Computed values

| Compound | Symmetry | System | Theory | Remark | Result |
|---|---|---|---|---|---|
| bare (100) face of TiN | - | reaction [C2H6N]* + Mo(C6H6)2 → [C2H6N]Mo(C6H6)* + C6H6 at a full inhibitor layer of bis(dimethylamino)dimethylsilane (bound by SiMe2(NMe2)2 → SiC4H12N* + C2H6N*; 1.1 per nm²), 1.78 nm² cell, gas at 10 Pa | transition-state theory on optB88-vdW//r2SCAN+rVV10 | not checked against measurements; from a constrained structure, not a true saddle; its electronic state is in doubt; the true top may be higher; with estimated vibrations | log10 of the rate constant of the reaction from the adsorbed state in s⁻¹ (250 °C) -6.5 |
| amorphous TiO$_{2}$ with 4.1 OH/nm² | - | reaction O-H* + MoF6 → O-MoF5* + HF (with that O pulled off the surface in the product's settled form), 1.46 nm² cell, gas at 10 Pa | transition-state theory on HSE06-D3(BJ)//r2SCAN+rVV10 | not checked against measurements; one patch of a glass that a learned potential made; with estimated vibrations | Arrhenius activation energy of desorption of the gaseous product (250 °C) 0.30 eV; log10 of the rate constant of desorption of the gaseous product in s⁻¹ (250 °C) 12.7 |
| polar Pca2₁ phase of ZrO$_{2}$ with 3.12 cat.% Ba and compensating vacancies on 1.56% of O sites | - | (111) film at +2% biaxial strain, one quasi-random Zr31BaO63 cell, lowest unconstrained path found for polarization reversal in 32 formula units | DFT (PBEsol) | not checked against measurements | switching barrier 28.5 meV per formula unit |
| PdCd | P4/mmm | - | RPBE | not checked against measurements | product ρλ of resistivity and mean free path (constant mean free path, along a) 15.1 ×10⁻¹⁶ Ω m²; product ρλ of resistivity and mean free path (constant mean free path, along c) 8.96 ×10⁻¹⁶ Ω m²; product ρλ of resistivity and mean free path (constant mean free path, averaged over directions) 12.3 ×10⁻¹⁶ Ω m² |
| short-circuited Nb(110)/Hf$_{0.5}$Zr$_{0.5}$O$_{2}$(001)/Nb(110) capacitor with a polar Pca2_1 film | - | 8 cation planes thick, ordered alloy, bcc Nb strained to fit the film, abrupt single-domain model, polarization counted from cubic fluorite | r2SCAN+rVV10 | not checked against measurements | lower principal strain of the electrode to fit the film (positive if tensile) -4.0 %; higher principal strain of the electrode to fit the film (positive if tensile) -2.3 % |
| reaction Ti(CH3CH(CH3)O)* + H* → Ti* + CH3CH(CH3)OH* on Al-terminated γ-TiAl(110) | - | - | RPBE//rev-vdW-DF2 | this method puts whole depositions too far uphill | reaction energy (each species adsorbed separately) 1.61 eV |
| the reaction Ir(MeCp)* + H* → Ir* + MeCpH* on Ir(211) | - | MeCpH: 1-methylcyclopentadiene | harmonic transition-state theory on rev-vdW-DF2 | this method missed its lab check on barriers; the saddle is only one stage's, and another may be higher; the barrier may be too low, as DFT didn't follow the whole path; DFT didn't follow the whole path | log10 of the forward rate constant in s⁻¹ (200 °C, per site at unit coverages) -6.0; log10 of the forward rate constant in s⁻¹ (300 °C, per site at unit coverages) -3.0; log10 of the forward rate constant in s⁻¹ (400 °C, per site at unit coverages) -0.9; log10 of the backward rate constant in s⁻¹ (300 °C, per site at unit coverages) 1.4 |
| amorphous InGaZnO4 | - | one H2O molecule | r2SCAN on r2SCAN+rVV10 geometries | not checked against measurements; a learned potential made the glass; for the intact gas, which may also react with the glass; may be too low, as a cell with no path isn't counted; in some cells the gas reacts beyond the saddle | barrier to permeation (highest point of the easiest path through the glass, relative to the free gas, median from one cell) 2.83 eV; barrier to diffusion (highest point of the easiest path through the glass, relative to the lowest site, median from one cell) 2.99 eV |
| polar Pca2₁ phase of ZrO$_{2}$ with 3.12 cat.% Ca and compensating vacancies on 1.56% of O sites | - | (001) film at -3% biaxial strain, one quasi-random Zr31CaO63 cell, uniform polarization reversal with oxygen crossing the cation planes, through Pbcm | r2SCAN+rVV10 | - | volume per cation site (at the transition state) 32.66 Å³; calculated band gap (at the transition state) 3.60 eV |
| hexagonal zirconium (Zr) | #194 | oxygen interstitial migration, in the slowest direction, nearly isotropic | RPBE + harmonic transition-state theory on rescaled r2SCAN geometries and vibrations | the same calculation in r2SCAN missed its lab check on diffusivities | log10 of the diffusivity in m²/s (100 °C) -29.5; log10 of the diffusivity in m²/s (400 °C) -19.1; log10 of the diffusivity in m²/s (800 °C) -14.3; activation energy of diffusion (Arrhenius slope at 400 °C) 1.73 eV; log10 of the diffusion prefactor D0 in m²/s (400 °C) -6.1 |
| magnesium- and germanium-codoped wurtzite GaN, with 16.7% and 16.7% of cation sites occupied, respectively | - | stress-free, one quasi-random Ga32Mg8Ge8N48 cell | DFT (PBEsol) | not checked against measurements | static permittivity perpendicular to c (at fixed strain) 10.29; static permittivity along c (at fixed strain) 11.34 |
| polar orthorhombic (Pca21) HfO2 with Sr on 3.12% of the cation sites and compensating vacancies on 1.56% of the O sites | - | clamped to the polar phase's (111) plane at -3% biaxial strain, in its own lowest orientation, one quasi-random Hf31SrO63 cell | DFT-LDA | not checked against measurements | shortest edge of the pseudocubic cell 4.942 Å; middle edge of the pseudocubic cell 4.959 Å; longest edge of the pseudocubic cell 5.129 Å |
| amorphous Si$_{3}$N$_{4}$ film surface with NH$_{2}$ and NH site densities of 4.3 and 4.3 nm⁻², respectively | - | reaction MoOF4 → MoOF3* + F* (opening one of the surface's Si-N bonds), 1.16 nm² cell | optB88-vdW//r2SCAN+rVV10 | r2SCAN+rVV10 missed its lab check on barriers; its edge-sharing tetrahedra may be unusually reactive; one patch of a glass that a learned potential made; the slab has a lower form | transition-state energy (relative to the separated reactants) -0.82 eV |
| MoSe$_{2}$ (3 layers, stacking AbA/CaC/AbA) | - | sites lettered from the bottom, anions in capitals | r2SCAN+rVV10 | - | spacing between the facing atomic planes of layers 1 and 2 (from the bottom) 3.248 Å; spacing between the facing atomic planes of layers 2 and 3 (from the bottom) 3.248 Å |
| a free-standing (100) film of 6 cation layers cut from antipolar orthorhombic (Pbca) HfO2 | - | indexed on a 10.0 × 5.2 × 5.0 Å cell, at -3% biaxial strain, bare | r2SCAN+rVV10 | not checked against measurements | energy of the equally strained crystal that it was cut from relative to the bulk monoclinic (P21/c) phase without strain 111.3 meV per cation |
| Ge-Si bond oxidation in an aqueous medium with HO$_{2}$⁻ as the oxidant (SiGe represented by a GeH$_{2}$(SiH$_{3}$)-SiH$_{3}$ cluster) | - | 6 further explicit waters, etchant at 1 mol/L, multistep oxidation | ωB97M-V/SMD//B3LYP-D4 | this method missed its lab check; the change with temperature is unreliable; ωB97M-V's barriers for Ge and SiGe are far above those from measured etch rates | Gibbs energy barrier at 80 °C (largest rise from the reactants or any minimum reached first) 61.3 kJ/mol; log10 of the Eyring rate per bond in s⁻¹ (80 °C, 1 mol/L of etchant) 3.8 |
| α-SiO$_{2}$(0001) (quartz) with 9.7 geminal Si–OH groups per nm² | - | N atom (in C12H33HfN4; bonded to H, 2 C and Hf; donating an H bond to O) of reacted Hf(NEtMe)4 (turned into C12H33HfN4 (with H from the slab, on O)), coverage 0.70 per nm² | r2SCAN on r2SCAN+rVV10 geometries | other products may be lower | Bader charge of N (ground state) -1.21 e; Bader charge of N (with the core hole, counting its charge) -1.22 e; adsorbate's gain of Bader electrons with the core hole (which overstates the charge transfer) 0.08 |
| aqueous [Fe(C3H7NO2)(OH)(H2O)4]²⁺ | - | octahedral, sextet, ligand bound by 1 carboxyl O, protonated at amine N; ligand, in any protonation state: β-alaninate | B3LYP-D4/C-PCM with no outer waters | - | O-H bond length of the most positive H 0.972 Å; zero-point energy 587.7 kJ/mol; coordination number of Fe 6 |
| gaseous SbCl2(NCO) | - | name: dichloro(isocyanato)antimony | binary-encounter-Bethe (BEB) theory on Hartree-Fock orbitals with an ωB97M-V threshold | not checked against measurements | electron-impact ionization rate coefficient (Maxwellian electrons, kT = 2 eV) 1.9e-16 m³/s; electron-impact ionization rate coefficient (Maxwellian electrons, kT = 3 eV) 1.9e-15 m³/s; electron-impact ionization rate coefficient (Maxwellian electrons, kT = 5 eV) 1.5e-14 m³/s; electron-impact ionization rate coefficient (Maxwellian electrons, kT = 10 eV) 8.6e-14 m³/s |
| the gas-phase dissociation CFCl⁺ → CCl⁺ + F | - | - | ωB97M-V//ωB97X-D3(BJ) | not checked against measurements | dissociation energy at 0 K 3.69 eV |
| otherwise H-passivated Si(110) surface | - | reaction SiHCl(g) → SiHCl* (addition to dangling bonds; the Si atom bridges the two sites) at two bonded surface atoms (bare Si and bare Si), 1.25 nm² cell | HSE06-D3(BJ)//r2SCAN+rVV10 | not checked against measurements | reaction energy (from the separated reactants to the product) -3.04 eV |
| H$_{2}$O(ads) on clean Re(0001) | - | coverage 0.95 per nm², intact | RPBE | - | shortest bond from adsorbate O to surface Re 2.46 Å |
| the reaction Al(C2H5)Cl2* → AlCl2* + C2H5* on Al-terminated Al3Ta(110) | - | - | r2SCAN+rVV10//rev-vdW-DF2 | the same calculation in rev-vdW-DF2 missed its lab check; the saddle is mainly another motion than the bond's breaking | activation barrier from the adsorbed reactant 0.72 eV; energy of the transition state relative to the gas-phase reactant -1.48 eV |
| α-PbO$_{2}$-type TiO$_{2}$ with 5 Sn substituted for Ti per 8 formula units | - | one quasi-random cell, stress-free | HSE06 on r2SCAN+rVV10 geometries | the same calculation in r2SCAN+rVV10 missed its lab check; these methods wrongly put other TiO2 phases below rutile; the α-PbO2-type cell's phonons weren't tested | energy relative to the rutile phase 11.8 meV per formula unit |
| bare Ru(0001) | - | reaction Hf(NMe2)4 → Hf(NMe2)3* + NMe2* (Hf(NMe2)4 = tetrakis(dimethylamido)hafnium) at a full inhibitor layer of butanoic acid (bound by nPrCOOH → C4H7O2* + ½ H2; 6.3 per nm²), 1.57 nm² cell, gas at 10 Pa | transition-state theory on optB88-vdW//r2SCAN+rVV10 | not checked against measurements; a structure isn't fully relaxed; a surface atom is drawn up, over an unknown barrier; from a constrained structure, not a true saddle; the final products' energy is unknown; the inhibitors move aside, over an unknown barrier; with estimated vibrations | log10 of the net rate per site in s⁻¹, ignoring competing reactions (150 °C) -80.7; log10 of the net rate per site in s⁻¹, ignoring competing reactions (250 °C) -66.6; log10 of the net rate per site in s⁻¹, ignoring competing reactions (350 °C) -56.9 |
| amorphous Ta$_{2}$O$_{5}$ with 4.7 OH/nm² | - | bis(dimethylamino)dimethylsilane adsorbed, 1.27 nm² cell | r2SCAN+rVV10 | one patch of a glass that a learned potential made; the slab has a lower form | change in the cell's dipole moment on adsorption (positive if its positive end points outward) 0.45 e Å; zero-point correction to the adsorption energy 0.07 eV; harmonic entropy of adsorption (250 °C, 1 bar) -234 J/(mol K) |
| the gas-phase reaction Hf(CH3O)3Cp + Si(OH)(NH2)3 → Hf(OSi(NH2)3)(CH3O)2Cp + CH3OH | - | second reactant: a molecular model of a silanol on nitride; surface modeled: silicon nitride | ωB97X-D3(BJ) | - | Hf-O distance (reacting bond in the first reactant) 1.94 Å; Hf-O Mayer bond order (reacting bond in the first reactant) 1.02; Hirshfeld charge on the Hf in the first reactant 0.73 e; H-O distance (reacting bond in the second reactant) 0.96 Å; H-O Mayer bond order (reacting bond in the second reactant) 0.94 |
| interstitial O in amorphous Ga-Zn oxide (Ga:Zn = 2:1) | - | at a site where it rests at charge 0 as a peroxide ion, with O bonded to Ga at 2.06 Å, Ga at 2.22 Å, and O bonded to Ga at 1.95 Å, Ga at 2.08 Å, Fermi level at the conduction band minimum, against ½O2 | r2SCAN meta-GGA | a learned potential made the glass; not checked against measurements, and a related check on crystals missed; one site in one model | formation energy (charge 0) 1.02 eV; formation energy (charge -2) -1.29 eV |
| gaseous AsH2(NEtMe) | - | name: (ethylmethylamino)arsine | B2GP-PLYP-D3(BJ)//ωB97X-D3(BJ) | not checked against measurements | vertical ionization energy 8.32 eV |
| ZrN | Fm-3m | Mo migration by the vacancy mechanism, on Zr's site, paired with a vacancy of Zr | r2SCAN meta-GGA | not checked against measurements; activation energies built on it missed their lab check | migration barrier (in all three dimensions) 3.93 eV; top of the highest hop in which the guest moves (above the lowest guest-vacancy pair) 3.93 eV |
| clean (111) surface of rhodium | - | Cl atom (in ClMoO2; bonded to Mo) of the adsorbed product of the step MoO2Cl2 → MoO2Cl* + Cl*, coverage 1.01 per nm² | RPBE ΔSCF on r2SCAN+rVV10 geometries | its lab check passed, but had no case like this; the product may have lower forms | core-level Cl 2p3/2 binding energy (from the Fermi level, calibrated to one measured line) 198.45 eV |
| an isolated pair of neutral Ne and Br atoms | - | lowest electronic state found, relative to the separate atoms | scalar-relativistic CCSD(T) | not checked against measurements | interaction energy (0.15 Å apart) 11564.3 eV; interaction energy (0.2 Å apart) 6734.4 eV; interaction energy (0.25 Å apart) 4286.7 eV; interaction energy (0.3 Å apart) 2816.5 eV; interaction energy (0.35 Å apart) 1914.4 eV; interaction energy (0.4 Å apart) 1343.6 eV |